First-principles data

compound	space group	method	remark	mixing enthalpy with respect to P-3m1 SnHgS2 and P-3m1 SnCdS2 [meV atom⁻¹]
Hg3CdSn4S8	P-3m1	vdW-DF-C09	doubtful: it includes the strain energy of another functional's geometry	81.27